Q: What does ωB97X-D3(BJ) give for gaseous Ti(MeCp)F3 (name: trifluoro(methylcyclopentadienyl)titanium)?
A: The largest F-Ti-MeCp angle is 115 degrees.